Simulation summary

- L12 LaPd3 in Pm-3m, r2SCAN structure: r2SCAN with spin–orbit coupling + Boltzmann transport with a constant relaxation time (remark: the same calculation in r2SCAN missed its lab check on Hall coefficients for a constant mean free path) normal Hall coefficient at 295 K (low field, negative for n-type conduction) 0.764 ×10⁻¹⁰ m³/C
- YRh2B2C in I4/mmm, r2SCAN structure: HSE06 + Boltzmann transport with a constant relaxation time (remark: the same calculation in r2SCAN missed its lab check on Hall coefficients for a constant mean free path) ordinary low-field Hall coefficient RH for B ∥ a at 295 K (negative for electrons) 1.40 ×10⁻¹⁰ m³/C, low-field ordinary Hall coeff. (295 K, B ∥ c, n-type negative) 1.33 ×10⁻¹⁰ m³/C, ordinary Hall coefficient R0 in the weak-field limit at 295 K, averaged over directions (negative for electron-like carriers) 1.38 ×10⁻¹⁰ m³/C
- ThSi2-type BaGe2 in I41/amd, #141, crystal structure from r2SCAN: LAK + Boltzmann transport with a constant mean free path (remark: the same calculation in r2SCAN missed its lab check) ordinary low-field Hall coefficient RH for B ∥ a at 295 K (negative for electrons) 2.55 ×10⁻¹⁰ m³/C, low-field ordinary Hall coeff. (295 K, B ∥ c, n-type negative) 6.23 ×10⁻¹⁰ m³/C, ordinary Hall coefficient R0 in the weak-field limit at 295 K, averaged over directions (negative for electron-like carriers) 3.78 ×10⁻¹⁰ m³/C
- Mo6AgTe6 in C2/m, #12, r2SCAN-relaxed structure, b < c < a: PBEsol + Boltzmann transport with a constant relaxation time (remark: the same calculation in r2SCAN missed its lab check on Hall coefficients for a constant mean free path; without dispersion, so weakly bound layers or chains may lie too far apart; the mean Hall coefficient's sign depends on the scattering that is assumed; so anisotropic that a polycrystal's value can lie far from the mean) ordinary Hall coefficient R0 in the weak-field limit at 295 K, averaged over directions (negative for electron-like carriers) -3.59 ×10⁻¹⁰ m³/C
- YNiAl2 in Cmcm, r2SCAN structure, axes a < c < b: LAK + Boltzmann transport with a constant relaxation time (remark: the same calculation in r2SCAN missed its lab check on Hall coefficients for a constant mean free path; a component's sign depends on the scattering that is assumed; so anisotropic that a polycrystal's value can lie far from the mean) ordinary low-field Hall coefficient RH for B ∥ a at 295 K (negative for electrons) 0.658 ×10⁻¹⁰ m³/C, low-field ordinary Hall constant at 295 K for a field applied along the b direction (positive if hole-like) 2.85 ×10⁻¹⁰ m³/C, low-field ordinary Hall coeff. (295 K, B ∥ c, n-type negative) 3.34 ×10⁻¹⁰ m³/C, ordinary Hall coefficient R0 in the weak-field limit at 295 K, averaged over directions (negative for electron-like carriers) 2.28 ×10⁻¹⁰ m³/C
- Ba2N in R-3m, #166: PBEsol + Boltzmann transport with electron-phonon scattering (remark: the same calculation in r2SCAN missed its lab check on Hall coefficients for a constant mean free path; without dispersion, so weakly bound layers or chains may lie too far apart; so anisotropic that a polycrystal's value can lie far from the mean) ordinary low-field Hall coefficient RH for B ∥ a at 295 K (negative for electrons) -9.11 ×10⁻¹⁰ m³/C, low-field ordinary Hall coeff. (295 K, B ∥ c, n-type negative) -7.60 ×10⁻¹⁰ m³/C, ordinary Hall coefficient R0 in the weak-field limit at 295 K, averaged over directions (negative for electron-like carriers) -8.61 ×10⁻¹⁰ m³/C, phonon-limited Hall mobility at 295 K from direction-averaged transport coefficients 7.7 cm2/V·s
- Ga2RuLi in Fm-3m, #225, crystal structure from r2SCAN: r2SCAN with spin–orbit coupling + Boltzmann transport with a constant mean free path (remark: the same calculation in r2SCAN missed its lab check; the mean Hall coefficient's sign depends on the scattering that is assumed) normal Hall coefficient at 295 K (low field, negative for n-type conduction) -0.516 ×10⁻¹⁰ m³/C
- LiMo6S8 in R-3, r2SCAN structure: r2SCAN + Boltzmann transport with a constant mean free path (remark: this method missed its lab check; the bands' parts of the mean Hall coefficient nearly cancel, so unequal scattering could change even its sign) ordinary low-field Hall coefficient RH for B ∥ a at 295 K (negative for electrons) 1.32 ×10⁻¹⁰ m³/C, low-field ordinary Hall coeff. (295 K, B ∥ c, n-type negative) 0.424 ×10⁻¹⁰ m³/C, ordinary Hall coefficient R0 in the weak-field limit at 295 K, averaged over directions (negative for electron-like carriers) 1.02 ×10⁻¹⁰ m³/C
- Sn4Ni3 in C2/m, #12, r2SCAN-relaxed structure, b < c < a: PBEsol + Boltzmann transport with a constant mean free path (remark: the same calculation in r2SCAN missed its lab check; so anisotropic that a polycrystal's value can lie far from the mean) ordinary Hall coefficient R0 in the weak-field limit at 295 K, averaged over directions (negative for electron-like carriers) 3.25 ×10⁻¹⁰ m³/C
- YCuAs2 in P4/nmm, r2SCAN structure: r2SCAN with spin–orbit coupling + Boltzmann transport with a constant relaxation time (remark: the same calculation in r2SCAN missed its lab check on Hall coefficients for a constant mean free path; the mean Hall coefficient's sign depends on the scattering that is assumed; so anisotropic that a polycrystal's value can lie far from the mean; numerically unsure, as it hardly conducts in one direction) ordinary low-field Hall coefficient RH for B ∥ a at 295 K (negative for electrons) -9.46 ×10⁻¹⁰ m³/C, low-field ordinary Hall coeff. (295 K, B ∥ c, n-type negative) 0.554 ×10⁻¹⁰ m³/C, ordinary Hall coefficient R0 in the weak-field limit at 295 K, averaged over directions (negative for electron-like carriers) -6.12 ×10⁻¹⁰ m³/C
- Re2Sc in P63/mmc, #194, crystal structure from r2SCAN: r2SCAN + Boltzmann transport with a constant mean free path (remark: this method missed its lab check; the mean Hall coefficient's sign depends on the scattering that is assumed; the bands' parts of the mean Hall coefficient nearly cancel, so unequal scattering could change even its sign) ordinary low-field Hall coefficient RH for B ∥ a at 295 K (negative for electrons) -1.54 ×10⁻¹⁰ m³/C, low-field ordinary Hall coeff. (295 K, B ∥ c, n-type negative) 1.34 ×10⁻¹⁰ m³/C, ordinary Hall coefficient R0 in the weak-field limit at 295 K, averaged over directions (negative for electron-like carriers) -0.578 ×10⁻¹⁰ m³/C
- delafossite CoPdO2 in R-3m, r2SCAN structure: r2SCAN + Boltzmann transport with a constant mean free path (remark: this method missed its lab check; the mean Hall coefficient's sign depends on the scattering that is assumed; so anisotropic that a polycrystal's value can lie far from the mean; numerically unsure, as it hardly conducts in one direction) ordinary low-field Hall coefficient RH for B ∥ a at 295 K (negative for electrons) -1.55 ×10⁻¹⁰ m³/C, low-field ordinary Hall coeff. (295 K, B ∥ c, n-type negative) -2.40 ×10⁻¹⁰ m³/C, ordinary Hall coefficient R0 in the weak-field limit at 295 K, averaged over directions (negative for electron-like carriers) -1.83 ×10⁻¹⁰ m³/C
- ZnIr2B2 in I4/mmm, #139, crystal structure from r2SCAN: PBEsol + Boltzmann transport with a constant relaxation time (remark: the same calculation in r2SCAN missed its lab check on Hall coefficients for a constant mean free path; so anisotropic that a polycrystal's value can lie far from the mean) ordinary low-field Hall coefficient RH for B ∥ a at 295 K (negative for electrons) 28.8 ×10⁻¹⁰ m³/C, low-field ordinary Hall coeff. (295 K, B ∥ c, n-type negative) -0.240 ×10⁻¹⁰ m³/C, ordinary Hall coefficient R0 in the weak-field limit at 295 K, averaged over directions (negative for electron-like carriers) 19.1 ×10⁻¹⁰ m³/C
- beta-ZrSi in Cmcm, #63, r2SCAN cell and atomic positions, with b > a > c: LAK + Boltzmann transport with a constant relaxation time (remark: the same calculation in r2SCAN missed its lab check on Hall coefficients for a constant mean free path; a component's sign depends on the scattering that is assumed) ordinary low-field Hall coefficient RH for B ∥ a at 295 K (negative for electrons) -10.5 ×10⁻¹⁰ m³/C, low-field ordinary Hall constant at 295 K for a field applied along the b direction (positive if hole-like) -1.97 ×10⁻¹⁰ m³/C, low-field ordinary Hall coeff. (295 K, B ∥ c, n-type negative) -21.3 ×10⁻¹⁰ m³/C, ordinary Hall coefficient R0 in the weak-field limit at 295 K, averaged over directions (negative for electron-like carriers) -11.2 ×10⁻¹⁰ m³/C
- CsCl-type GaRu, crystal structure from r2SCAN: PBEsol + Boltzmann transport with a constant mean free path (remark: the same calculation in r2SCAN missed its lab check) normal Hall coefficient at 295 K (low field, negative for n-type conduction) 1.33 ×10⁻¹⁰ m³/C
- ZrAu3 in Pmmn, r2SCAN structure, axes a < c < b: LAK + Boltzmann transport with a constant mean free path (remark: the same calculation in r2SCAN missed its lab check; the mean Hall coefficient's sign depends on the scattering that is assumed; so anisotropic that a polycrystal's value can lie far from the mean) ordinary low-field Hall coefficient RH for B ∥ a at 295 K (negative for electrons) -1.09 ×10⁻¹⁰ m³/C, low-field ordinary Hall constant at 295 K for a field applied along the b direction (positive if hole-like) 0.385 ×10⁻¹⁰ m³/C, low-field ordinary Hall coeff. (295 K, B ∥ c, n-type negative) 0.746 ×10⁻¹⁰ m³/C, ordinary Hall coefficient R0 in the weak-field limit at 295 K, averaged over directions (negative for electron-like carriers) 0.014 ×10⁻¹⁰ m³/C